DFT results

| compound | symmetry | functional | remark | net spin moment [μB/atom] |
|---|---|---|---|---|
| Os11IrSi12 | P1 | r2SCAN | - | 0.00 |
| Pb2Sn2Sb2Te | R-3m | r2SCAN | - | 0.00 |
| MgCoB4 | Cmmm | r2SCAN | - | 0.00 |
| yttrium tungstate (Y2W3O12) | P4_2/ncm | r2SCAN0 | - | 0.00 |
| Hf2N2Cl | P-3m1 | r2SCAN | - | 0.00 |
| LaMgZnNbN4 | I-4 | r2SCAN | - | 0.00 |
| trinickel carbide (Ni3C) | R-3c | r2SCAN | - | 0.00 |
| Ti3C2Se | P-3m1 | PBEsol | - | 0.00 |
| LiGaAl3P3Se2 | Cmc2_1 | r2SCANh | - | 0.00 |
| AgAuI2 | Ibam | HSEsol | - | 0.00 |
| Tl2PbVO4 | Pnma | r2SCAN+U | the magnetic order is undecided | 0.12 |
| SrCaSbBr | R3m | rev-vdW-DF2 | - | 0.00 |
| bismuth antimonide (BiSb) | I4mm | r2SCAN+rVV10 | - | 0.00 |
| NaMnAs | P4/nmm | r2SCAN | - | 0.00 |
| phosphoric anhydride (P2O5) | Fdd2 | r2SCAN | - | 0.00 |
| CsMnO2 | Pbca | r2SCAN+U | - | 1.00 |
| Sc2Hf3BP3 | P6_3/mcm | PBEsol | - | 0.00 |
| SrCaTa2Nb2O12 | P2/c | r2SCANh | - | 0.00 |
| platinum digermanide (PtGe2) | Pnnm | r2SCAN | - | 0.00 |
| AcAs | Fm-3m | r2SCAN+rVV10 | - | 0.00 |
| CaBi2O4 | R-3m | HSE06+D3 | - | 0.00 |
| tungstia (WO3) | P6 | r2SCAN+U | - | 0.00 |
| La3ScAl2O9 | P-3c1 | r2SCAN | - | 0.00 |
| KTlGa2Te3 | P2/m | r2SCAN+rVV10 | - | 0.00 |
| Ta3NbS8 | Imm2 | vdW-DF-cx | - | 0.00 |
| gallium sesquioxide (Ga2O3) | Cmc2_1 | r2SCAN | - | 0.00 |
| AgCuRh2O4 | R-3m | r2SCAN | - | 0.00 |
| Cu4MgNb2Te8 | C2 | r2SCAN | - | 0.00 |
| CsGeH3 | R3m | r2SCAN+rVV10 | - | 0.00 |
| MgZn2O3 | P63mc | r2SCAN | - | 0.00 |
| CoCuBe4 | F-43m | PBEsol | - | 0.00 |
| Ni3As2Se | P63/mmc | r2SCAN | - | 0.00 |